a free-standing (001) film of 6 cation layers cut from polar orthorhombic (Pca21) HfO2, polar axis c, with 1 NH3 taken up on each face per 26 Å² cell, faces named by its polarization as cut by r2SCAN+rVV10 (remark: not checked against measurements; the film left that phase as it relaxed, and what it became depends on the search; sensitive to the arrangement of H; the k-mesh can miss a band edge) => IP of the P+ surface 5.38 eV, ionisation energy I of the surface with negative bound charge 5.38 eV, EA (positive polar face) 1.35 eV, χ (P⁻ surface) 1.36 eV, calculated bandgap (counting any surface states) 4.02 eV
a free-standing (101) film of 5 cation layers cut from tetragonal (P42/nmc) ZrO2, indexed on a 3.6 × 3.6 × 5.2 Å cell, 2×1 cell, bare by one-shot HSE06 on r2SCAN+rVV10 orbitals and geometries (remark: this method missed its lab check; the k-mesh can miss a band edge) => ionization energy from the bulk VBM averaged over both surfaces 8.29 eV